Cu2ZnZrSe4 [C2] by PBEsol -> relative energy E_rel (reference: I-42m ordering) -1.405 meV/atom
TiW2NiSi4 [Pm] by PET-OMat-S (machine-learned potential) (remark: doubtful: it relaxed to a cell whose proportions differ from the given one's by over 8%; without LO-TO splitting) -> highest phonon wavenumber at q = 0 (without LO–TO splitting) 424 cm⁻¹